First-principles data

- a single In adatom at a B step (with a triangular microfacet) of Au(111): transition-state theory on RPBE with r2SCAN+rVV10's prefactor (remark: the same calculation in r2SCAN+rVV10 missed its lab check on barriers; only a scale, as the barrier is under 3 kT) k$_{edge}$ per path for hopping along the step foot (T = 100 °C) 1.2e+11 s⁻¹, k$_{edge}$ per path for hopping along the step foot (T = 250 °C) 2.4e+11 s⁻¹, k$_{edge}$ per path for hopping along the step foot (T = 400 °C) 3.7e+11 s⁻¹
- ruthenium aluminide (RuAl) (space group Pm$\bar{3}$m), randomly distributed substitutional Rh on Ru sites, 6.1 per 100 lattice sites, or 12% of the Ru sites, atoms at rest, averaged over directions: LDA + Kubo-Greenwood on PBEsol geometries ρ$_{0}$ 4.2 micro-ohm cm, ρ$_{res}$/c (c = defect concentration) 0.68 μΩ cm per % of sites
- vitreous SrTiO$_{3}$, reaction Sr-O + NH3 → Sr-NH2 + H-O of one molecule with one Sr-O bond, at one 2.54 Å bond picked for a low transition state, with the attacked Sr bonded to 6 O, and the leaving O to 1 Ti and 3 Sr at angles of 98°, 109° and 133° to the bond: PBE0-D3(BJ) on r2SCAN+rVV10 geometries (remark: barely checked against measurements; a learned potential made the glass; other bonds change too; probably about 0.2 eV too low, to judge by coupled cluster on molecules; the search is unsure in glasses with a metal; the attacked bond doesn't fully break) transition-state energy relative to the gas-phase molecule and pristine glass 0.17 eV, reaction barrier measured from the molecule's most stable state beside the bond 0.53 eV
- zinc-blende aluminum phosphide, substitutional Ag impurity at the Al site (Ag$_{Al}$), with the pure elements as reservoirs: r2SCAN with HSE06 band edges + a polaron self-interaction correction (remark: not checked against measurements) formation energy with the Fermi level at midgap 3.41 eV, equilibrium charge state for a mid-gap Fermi level -1 e
- pentatitanium trisilicide (Ti$_{5}$Si$_{3}$) (space group P6$_{3}$/mcm), chlorine trapped by the silicon vacancy, Cl next to 9 Ti and 2 Si, including the vacancy's formation, Cl taken from Cl2 gas, removed Si referred to the pure element: PBEsol on rescaled r2SCAN geometries (remark: not checked against measurements) dissolution energy neglecting zero-point vibrations 1.28 eV, impurity solution energy after r2SCAN zero-point correction 1.30 eV
- tungsten (W) (space group Im$\bar{3}$m), vacancy-assisted La migration, on W's site, paired with a vacancy of W: PBEsol on r2SCAN geometries (remark: the same calculation in r2SCAN missed its lab check on differences between solutes; may not be converged with the cell's size) Q with thermal equilibrium vacancies 4.72 eV, extrinsic diffusion activation energy (fixed vacancy concentration) 1.31 eV
- saddle point for P migration into the Si-terminated (111) surface of CoSi$_{2}$, 2.0 P atoms/nm², between its most stable site up to 2.58 Å deep and that 2.58 to 5.16 Å deep: rev-vdW-DF2 (remark: a whole plane shifted sideways, so it may depend on the slab's size; the saddle leads to a state with a displaced host atom) z(P) − z(top atoms of clean surface) -3.36 Å, d$_{min}$(P–Co) 2.08 Å, d$_{min}$(P–Si) 2.09 Å, QTAIM charge of P -1.17 e
- titanium monosilicide (TiSi) (space group Pnma), interstitial Fe (Fe$_{i}$) diffusion, axes b < c < a: r2SCAN meta-GGA QTAIM charge of Fe in the ground-state configuration -0.91 e, magnetic moment of Fe in the lowest-energy state 0.84 Bohr magnetons, relaxation volume in the lowest-energy state 14.3 Å3, nearest iron-titanium separation in the lowest-energy state 2.26 Å, nearest iron-silicon separation in the lowest-energy state 2.29 Å
- alpha-quartz SiO2 (space group P3221), Sn on Si's site next to Sn on Si's site, charge -1, spin 1/2, about C1 symmetry, nucleus: O with 1 Si at 1.59 Å and 1 Sn at 1.95 Å, 3.35 Å from the atom with the most spin: DD-PBE0 on HSE06 geometries (remark: a lower, rearranged state exists) a$_{iso}$(¹⁷O) -18.6 MHz, uniaxial hyperfine constant b of the oxygen-17 nucleus (A∥ = a + 2b) -4.04 MHz, e²qQ/h for ¹⁷O -5.07 MHz, ∫(ρ↑ − ρ↓) dV over the atom's Voronoi cell 0.024 electrons
- cubic Sc2O3 (space group Ia-3), N on O's site next to a vacancy of O, charge -1, C1 symmetry: PBEsol at r2SCAN's lattice mean separation of the defect's nitrogen atom from 4 neighbouring scandium atoms 2.069 Å
- adsorbed CO$_{2}$ on Rh(211) with preadsorbed O at 7.5 atoms/nm², 1.07 nm² cell: optB88-vdW//rev-vdW-DF2 (remark: the same calculation in rev-vdW-DF2 missed its lab check on clean surfaces; it binds differently on the clean surface) change in E$_{ads}$ with respect to the pristine surface (positive = less strongly bound) 0.29 eV
- AlN(10$\bar{1}$0) surface with each top-layer Al capped by one NH$_{2}$ and each top-layer N by one H, band of the symmetric N-H stretch of hydrogen-bonded NH2 bonded to Al (2 modes per cell) at the reacting site after the step N-H* + N-Hf(NH2)3* → (N)2Hf(NH2)2* + NH3 (earlier: HfCl4 binds at N-H and loses Cl as HCl, then NH3 replaces the grafted group's Cl with NH2, releasing HCl (three times)), 0.9 nm² cell: DFT (PBEsol) (remark: the product may have lower forms) mean harmonic wavenumber weighted by IR intensity 3295 cm^-1
- zinc-blende GaP (space group F-43m), Si on Ga's site next to Si on Ga's site, charge 0, Cs symmetry, local vibrational mode: the 4th highest of 6, shared by the defect's Si and Si: r2SCAN meta-GGA (remark: the structure may be metastable in r2SCAN) fraction of the mode's kinetic energy on a P atom 2.27 Å from the defect's Si atom (smaller fraction of 2 such atoms) 0.04, angle between the displacement and a ⟨111⟩ direction for the defect Si farther from its nearest P 22 deg
- TaC(100)-supported Al_6 cluster (bare support), lowest form found, unreacted with the surface: RPBE (remark: the same calculation in r2SCAN+rVV10 missed its lab check; a larger cell may hold a lower, longer shape) ΔE for detaching one adatom to infinite separation on the surface 0.38 eV
- Mg-doped AlSb (F-43m, 6.25% of Al sites substituted, 1.1×10²¹ cm⁻³), periodic array of neutral dopants, at the undoped r2SCAN+rVV10 lattice, no spin-orbit coupling: HSE06 on r2SCAN geometries (remark: not checked against measurements) E$_{V}$ − E$_{F}$ 0.248 eV, E$_{C}$ − E$_{F}$ 1.950 eV
- 4H-silicon carbide, As–S defect pair (As$_{Si}$–S$_{C}$), in its lowest form at each charge: r2SCAN meta-GGA (remark: the pair may not be bound; not checked against measurements) lowest of the three principal elastic dipole components, charge +3, Fermi level pinned to the VBM (positive = lattice dilation) 8.3 eV, middle principal elastic dipole moment at charge +3, Fermi level at VBM (sign convention: positive expands the crystal) 22.0 eV, maximum eigenvalue of the elastic dipole tensor P$_{ij}$ for q = +3 and E$_{F}$ = E$_{VBM}$ (positive = expansive) 22.3 eV
- borophosphosilicate glass with three B and two P to 14 Si (modelled as Si28B6P4O75), reaction B-O + CH3OH → B-OCH3 + H-O of one molecule with one B-O bond, at one 1.36 Å bond picked as typical, with the attacked B bonded to 3 O, and the leaving O to 1 B and 1 Si at an angle of 124° to the bond, with the molecule beside it, before it reacts: r2SCAN+rVV10 (remark: the glass is a bond-switching model) Bader charge on the attacked B atom 2.43 e, partial charge (Bader) on the leaving O -1.62 e, Bader charge of the oxygen from the molecule -1.18 e, atoms-in-molecules (AIM) net charge of the transferred hydrogen 0.62 e
- MoO$_{3}$ overlayer on Mo(321), 1.11 nm² cell: rev-vdW-DF2 (remark: at best metastable in rev-vdW-DF2; lies above a mixture of thinner and denser layers in rev-vdW-DF2) surface work function at 1.8 adsorbates/nm² 4.73 eV, mean net charge per adsorbate from Bader analysis, coverage 1.8 per nm² -2.20 e, surface work function at 2.7 adsorbates/nm² 4.89 eV, mean net charge per adsorbate from Bader analysis, coverage 2.7 per nm² -1.90 e
- bare monoclinic ZrO2(-111), surface Zr atom (bonded to 6 O, and to S of the adsorbate; 1.3 Å below the adsorbate-free surface's top heavy atom) beside reacted MeSH (split into CH3S (on Zr) and H (on O)), coverage 0.75 per nm²: r2SCAN on r2SCAN+rVV10 geometries (remark: other products may be lower) ground-state QTAIM charge of Zr 2.59 e, final-state Bader charge of Zr, including the core-hole charge 2.58 e
- Si2N2O (space group Cmc21), cleavage on the (010) plane, sinoite structure, axes c < b < a, cut between atomic planes 1.37 Å apart, with N outermost on both sides: r2SCAN meta-GGA energy per unit area to pull the two half-crystals rigidly apart by 1.4 Å 5.194 J/m^2, energy per unit area to pull the two half-crystals rigidly apart by 1.9 Å 5.840 J/m^2, energy per unit area to pull the two half-crystals rigidly apart by 2.6 Å 6.132 J/m^2, energy per unit area to pull the two half-crystals rigidly apart by 3.6 Å 6.235 J/m^2, unrelaxed cleavage energy at full separation 6.261 J/m^2
- hydroxylated bixbyite In2O3(111), with 3.4 bridging OH per nm², surface In atom (bonded to 5 O, and to O of the adsorbate; 1.4 Å below the adsorbate-free surface's top heavy atom; one of 2 alike) beside reacted HCOOH (split into CHO2 (on In) and H (on O)), coverage 0.56 per nm²: r2SCAN ΔSCF on r2SCAN+rVV10 geometries (remark: its calibration, in a metal, may not carry over; other products may be lower) binding energy E$_{b}$ of the indium 3d5/2 level with respect to the vacuum level of the surface without adsorbates (calibrated to one measured line) 448.52 eV
- the product complex of the gas-phase ligand exchange HfH3F + SiH4 → HfH4 + SiH3F, singlet: ωB97X-D3(BJ) ΔS(298 K, 1 bar) relative to separated reactants -138.7 J/(mol K), length of the extra hafnium-silicon bond connecting the two reaction partners 2.64 Å, Mayer bond index of the additional Hf–Si bond joining the two reactants 0.58, length of the extra hafnium-hydrogen bond connecting the two reaction partners 2.13 Å, Mayer bond index of the additional Hf–H bond joining the two reactants 0.26, length of the extra hydrogen-silicon bond connecting the two reaction partners 1.72 Å
- amorphous Ga-Zn oxide (Ga:Zn = 2:1), Ga atom (bonded to 4 O; 3.26 Å from the defect) at an O vacancy holding two H (charge +2; as one H on metal and a hydroxyl; the missing O was bonded to 2 Ga and 2 Zn; nearest metals Ga at 1.7 Å, Ga at 2.3 Å, Zn at 2.4 Å, Zn at 2.5 Å and Ga at 3.5 Å): r2SCAN meta-GGA (remark: not checked against measurements; a learned potential made the glass; without the cell's charged background, about 0.2 eV higher per unit of positive charge; with the core hole its sign may differ) Ga 1s BE shift (initial state only) vs. mean Ga BE of the defect-free film -0.08 eV, initial-state Ga 1s core-level shift (CLS) from the same atom's binding energy in the pristine structure 0.10 eV
- bilayer of a-Al$_{2}$O$_{3}$ on top of a-InGa$_{3}$Zn$_{2}$O$_{8}$, Ga atom (bonded to 3 O at 2.00 to 2.21 Å; 1.8 Å from the defect's centre; 0.9 Å into the amorphous Al2O3 from the interface) at an O vacancy (charge 0; 1.9 Å into the amorphous Al2O3 from the interface) in a stack: HSE06 ΔSCF (remark: atoms' shifts narrowly missed their lab check; one small model of the interface; includes this model's interface dipole) E$_{B}$ − ⟨E$_{B}$⟩ for Ga 2p (average taken inside the amorphous InGa$_{3}$Zn$_{2}$O$_{8}$ without the defect) -0.53 eV